First-principles data

compound & case & functional & remark & result \\
\hline
Ir$_{3}$La gate electrode on ZrO$_{2}$ & - & r²SCAN with HSE06 band edges & a learned potential made the glass; doubtful & p-type Schottky barrier 4.068 eV \\
AlO$_{1.29}$N$_{0.14}$/InP & - & dielectric-dependent PBE0 & a learned potential made the glass; this method failed its lab check & calculated insulator band gap 6.479 eV \\
Fd-3m Si(110) on Fddd Sc2Se3(001) & - & r²SCAN+rVV10 & - & interface separation energy 1.40 J m-2; shortest interatomic distance across the interface 2.38 angstrom; interface dipole 0.78 eV \\
Hf$_{2}$Cu contact to Ge(001) & - & r²SCAN with HSE06 band edges & this method failed its lab check & n-type Schottky barrier 0.51 eV; p-type Schottky barrier 0.15 eV \\
film of rhombohedral RbLuSe$_{2}$(10$\bar{1}$4) on cubic CsAu(110) & - & r²SCAN+rVV10 with HSE06 band edges & - & valence band offset ΔE$_{v}$ (positive if lower in CsAu) -0.64 eV; conduction band offset ΔE$_{c}$ (positive if lower in CsAu) 0.95 eV \\
V$_{5}$Si$_{3}$ contact to Si(110), with interfacial F & - & r2SCAN & - & interfacial energy γ 0.36 J m-2 \\
F interstitial at the NiSi/Si interface with NiSi(100) ∥ Si(111) & 1.3×10¹⁴ per cm² & HSE06 & another sort of site lies lower; an idealized interface; the same calculation in r2SCAN failed its lab check & ΔSBH for electrons (doped − undoped) 0.07 eV \\
Td-WTe$_{2}$(001) on orthorhombic YF$_{3}$(010) & - & r²SCAN+rVV10 & - & shortest interatomic distance across the interface 3.10 angstrom; interface dipole -0.11 eV \\
crystalline Ta$_{3}$Nb gate electrode on Al$_{2}$O$_{3}$, with 2 O/nm² at the interface & - & r²SCAN with HSE06 band edges & a learned potential made the glass; doubtful & p-type Schottky barrier 4.323 eV \\
P-3m1 BaMg2P2(0001) on Fm-3m CaF2(111) & - & r²SCAN+rVV10 & - & interface separation energy 0.51 J m-2; shortest interatomic distance across the interface 2.03 angstrom; interface dipole 0.85 eV \\
Pb(111) coating on AlF$_{3}$(01$\bar{1}$2) & - & r²SCAN+rVV10 & - & interfacial separation 2.82 angstrom \\
α-Ta(110)/TiO$_{2}$(100) (P4$_{2}$/mnm) interface & - & r²SCAN+rVV10 with HSE06 band edges & this method failed a lab check: a barrier's change between two metals on one substrate & n-type Schottky barrier 0.46 eV; p-type Schottky barrier 2.91 eV \\
cubic ScAl$_{3}$(110) on tetragonal AlGaAs$_{2}$(100) [zincblende (110)] & - & r²SCAN+rVV10 & this method failed a lab check: work of separation & interface separation energy 1.83 J m-2 \\
F-43m BeSe(111)A on R-3m Tl2O(0001) & - & r²SCAN+rVV10 & - & interface separation energy 0.44 J m-2; shortest interatomic distance across the interface 2.92 angstrom; interface dipole 0.59 eV \\
Cr contact to F-terminated diamond(001) & - & r²SCAN with HSE06 band edges & this method failed its lab check & n-type Schottky barrier 1.44 eV; p-type Schottky barrier 3.86 eV \\
P21/m Zn3Mo2O9(001) on P6/mmm Li3N(10-10) & - & r²SCAN+rVV10 with HSE06 band edges & - & valence band offset ΔE$_{v}$ (positive if lower in Li$_{3}$N) -2.88 eV; conduction band offset ΔE$_{c}$ (positive if lower in Li$_{3}$N) -0.48 eV \\